Calculated properties

Li2In2SiSe6 (Cc); r²SCAN+rVV10; hole effective mass m$_{h}$* at 9° to the [10$\bar{1}$] axis: 1.0 m₀; hole effective mass along b: 1.1 m₀; hole effective mass m$_{h}$* at 10° to the [101] axis: 1.9 m₀